When an In atom (bonded to 6 O; to 5 O without the defect; 2.50 Å from the defect) at interstitial H (charge -1; as a hydroxyl; nearest metals In at 2.5 Å, In at 2.7 Å, Zn at 2.7 Å, In at 2.7 Å and In at 2.9 Å) in low-density amorphous InGaZnO4 (5.53 g/cm³) is calculated with HSE06 on r²SCAN geometries (remark: such values missed their lab check, which had only other elements; a learned potential made the glass; metals trap two of the electrons, and in HSE06 such forms are almost never as stable as charge +1; includes a lasting rearrangement of the glass), the C_Q (e²qQ/h) of ¹¹⁵In is -172 MHz.